Calculated properties

With PBEsol, we obtain for O diffusion along the bcc-W Σ13 (431)[-111] symmetrical tilt grain boundary (remark: the same calculation in r2SCAN missed its lab check) a segregation energy from its most stable site in bulk W (negative if bound) of -2.90 eV.